Calculated properties

H-capped silicon (100)-(2×1) surface, one H on each atom of the dimers, reaction Si-H* + MoCp2H2 → Si-MoH(C5H5)2* + H2 (MoCp2H2 = bis(cyclopentadienyl)dihydridomolybdenum), 1.18 nm² of surface per supercell
functional: optB88-vdW//r2SCAN+rVV10
remark: r2SCAN+rVV10 missed its lab check on barriers
activation barrier from the adsorbed state: 1.77 eV
TS energy relative to separated reactants: 1.12 eV

α-cristobalite SiO2(101) terminated by 4.9 non-geminal single silanol groups per nm², reaction O-Hf(NEt2)3* + NH3 → O-Hf(NH2)(NEt2)2* + HNEt2 (co-reactant's ligand exchange; following O-H* + Hf(NEt2)4 → O-Hf(NEt2)3* + HNEt2; the grafted Hf is bonded to one O and one OH of the surface), slab model with a 1.63 nm² lateral cell
functional: RPBE//r2SCAN+rVV10
remark: r2SCAN+rVV10 missed its lab check on barriers; a higher saddle may lie on the way; a lower path may exist
activation energy from the adsorbed state: 1.07 eV
transition state energy with respect to the isolated reactants: 0.96 eV
activation energy of the reverse reaction starting from the adsorbed products: 0.41 eV

otherwise H-covered Si(001)-2×1, reaction H* + Cl* → HCl(g) (recombinative desorption) at the two atoms of one dimer (Si-H and Ge-Cl), 2.36 nm² cell
functional: HSE06-D3(BJ)//r2SCAN+rVV10
remark: r2SCAN+rVV10 missed its lab check on barriers; no saddle was found
Ea: 2.48 eV